Calculated properties

formula  symmetry  functional  states at the Fermi level [per eV per atom]
Tl3Ba2NpTe6  C2/m  r²SCAN+rVV10  0.52
Au8Zn3  C2/m  r²SCAN  0.24
Bi5O2S5  C2/m  r²SCAN  0.22
NiPt2Se6  C2/m  r²SCAN+rVV10  0.11